Compound; Space group; Case; Theory; Remark; Result
intermetallic SrPtAu11; P-1; neutral Au-site vacancy (site 2 of 7), 26-atom cell, chemical potentials of the pure elements; r2SCAN meta-GGA; -; energy of formation 0.81 eV
ordered Hf0.25Zr0.75SSe; P3m1; neutral Se-site vacancy (next to 1 Hf and 2 Zr), 36-atom cell, chemical potentials of the pure elements; r2SCAN+D3(BJ); -; energy of formation 3.35 eV
barium antimonide Ba5Sb4; P21/c; Pb atom occupying a Sb lattice site (7-fold site), on 1 of 16 sublattice sites; PBEsol+D3(BJ); doubtful: the moment doesn't fit the electron count, so bands are partly filled on this k-mesh; calculated HOMO-LUMO gap 0.000 eV
Li4SSe; P4/mmm; (101) surface, 10.0 Å film; DFT-LDA; -; conduction band minimum below the vacuum level 1.54 eV
intermetallic MgIn8Bi6; R-3; -; r2SCAN+D4; -; density of states N(E) averaged over approximately EF ± 0.4 eV 0.379 states/eV per atom
TiPtAu; I4mm; (110) surface, 7.1 Å film; HISS+SOC; -; density of states N(E) averaged over approximately EF ± 0.2 eV 0.490 states/eV per atom
titanium selenide Ti5Se4; I4/m; Li atom occupying a Ti lattice site (12-fold site), dopant: Li, 10%; optB86b-vdW; -; density of states N(E) averaged over approximately EF ± 0.4 eV 0.750 states/eV per atom
ordered Hg0.5Zn0.5S0.5Se0.5; R3m; (11-20) surface, 8.1-Å-thick slab; DFT-LDA; -; conduction band minimum below the vacuum level 4.76 eV
intermetallic Sc4Au3In; R-3m; (11-20) surface, 7.2-Å-thick slab; GGA-PBEsol; -; work function 3.86 eV
ordered Ge0.5Si0.5O2; Cmmm; (010) surface, 6.1-Å-thick slab; HSE06 hybrid DFT; -; "avg. NN distance rNN 1.767 Å; film thickness measured between the outermost atomic centers 5.559 Å; minimum interatomic distance 1.674 Å"
iridium aluminum oxide IrAlO4; P21/c; -; DFT-LDA; doubtful: it includes the strain energy of another functional's geometry; E_form -2.12 eV/atom
delta′-NbN; -; Si atom occupying a Nb lattice site, on 1 of 18 sublattice sites; r2SCAN+rVV10; doubtful: it includes the strain energy of another functional's geometry; ΔE_sub 4.73 eV
ordered Hf0.75Ti0.25O2; P-43m; P atom occupying an O lattice site (3-fold site), on 1 of 16 sublattice sites; GGA-PBEsol; -; calculated HOMO-LUMO gap 0.381 eV
lanthanum silver aluminum germanide LaAgAl4Ge2; R-3m; (10-10) surface, 4.9-Å-thick slab; HISS; doubtful: it includes the strain energy of another functional's geometry; γ_surf 1.16 J/m^2
ordered In0.2Ga0.8As0.4Sb0.6; R3m; -; PET-MAD-S 1.6 (machine-learned potential); -; lowest optical phonon frequency at Γ (imaginary shown as negative) 35.49 cm⁻¹
calcium magnesium sulfide CaMg2S3; Immm; -; GGA-PBEsol; -; "vt (polycrystal) 4.151 km s⁻¹; Debye temperature from elastic constants 512.1 K"